| crystal | space group | case | theory | remark | directionally averaged hole effective mass (harmonic mean) [m_e] |
|---|---|---|---|---|---|
| CsRbClI | P4mm | (001) in-plane biaxial strain of -2.4% | optB88-vdW | doubtful | 1.162 |
| GeTi3O8 | Pmmm | - | r2SCAN | - | 1.933 |
| KBiO2 | R-3m | - | WC | - | 2.246 |
| BaLuO$_{2}$I | Cmcm | - | PBEsol | doubtful | 1.425 |